Task: estimate the r2SCAN result for TiOsRuSi (F-43m).
Answer: lattice parameter a 5.990 Å

Task: estimate the PBEsol result for ZrNi6Ge6 (P-31m).
Answer: lattice parameter a 5.045 Å and unit-cell parameter c 7.737 Å

Q: What does r2SCAN give for HfPtPdCu (I-4m2)?
A: The lattice parameter a is 3.989 Å, the unit-cell parameter c is 7.722 Å, the mass per unit volume is 14.69 g cm⁻³, the average nearest-neighbor distance ⟨dNN⟩ is 2.776 Å and the minimum distance between any two atoms is 2.776 Å.

Task: estimate the r2SCAN result for Sb substituting for Ni in Ni2GeO4 (Fd-3m) (1 in 8).
Answer: lattice parameter a 8.381 Å, average nearest-neighbor distance at the 6-coordinate dopant site 2.240 Å and relative change in volume per atom 5.876 %

Q: What does r2SCAN give for CoPt2Ni2 (R3m)?
A: The lattice parameter a is 2.653 Å and the unit-cell parameter c is 31.88 Å.

Task: estimate the HSE06 result for Mg2GaAl3O8 (R3m).
Answer: lattice parameter a 5.720 Å, unit-cell parameter c 14.15 Å, mass per unit volume 4.066 g cm⁻³, average nearest-neighbor distance ⟨dNN⟩ 1.887 Å and mean nearest-neighbour (NN) distance of aluminum for a coordination number of 6 1.921 Å

Task: estimate the r2SCAN result for Zr-site Nb (NbZr) in ZrAuZn4 (P6/mmm) (1/6 substitution).
Answer: lattice parameter a 4.284 Å, unit-cell parameter c 5.980 Å, average nearest-neighbor distance at the 14-coordinate dopant site 2.893 Å and relative change in volume per atom -0.799 %

Task: estimate the r2SCAN result for Ge-site Si (SiGe) in Ba5SnGe2 (Fmmm) (1/8 substitution).
Answer: lattice parameter a 12.35 Å, cell length b 12.34 Å, unit-cell parameter c 16.88 Å, average distance from the dopant atom to the nearest neighboring atom 2.559 Å and relative change in volume per atom -0.008 %